Calculated properties

Task: estimate the HSE06 on r2SCAN geometries result for a Ga atom (with a share of the trapped electrons; neighbours O at 1.86, 1.86 and 1.94 Å; nearest metal Ga at 2.46 Å; 3.51 Å from the defect) at an O vacancy holding one H (charge -1; as H on metal; the missing O was bonded to 2 In and 2 Zn; nearest metals In at 2.0 Å, Zn at 2.0 Å, In at 2.5 Å, Zn at 2.8 Å and Ga at 3.6 Å) in InGaZnO4 (amorphous) (remark: such values missed their lab check; a learned potential made the glass; it may ionize in a larger cell; metals trap two of the electrons, and in HSE06 such forms are almost never as stable as charge +1; the sign means little, as η is near 1).
Answer: C_Q(⁷¹Ga) -20.6 MHz and quadrupole asymmetry parameter η 0.86